Computed values

## AgZn2InS4 (I-42m), (102) surface
r2SCAN+rVV10 results
ionization energy: 6.0 eV

## CuPt-ordered GaAlAs2 (R3m), (11-20) surface
r2SCAN+rVV10 results
ionization energy: 5.4 eV